Crystal	Space group	Functional	Remark	Average DOS within approximately ±0.2 eV of the Fermi level [states/eV per atom]
Zr2PdSi2	P4/mbm	r2SCAN	doubtful: the average over energy may be far from the value at the Fermi level itself, and can even change the other way	0.369